DFT results

WC run on CsIBr6 (P-1, No. 2) finished: calculated minimum direct energy gap = 1.770 eV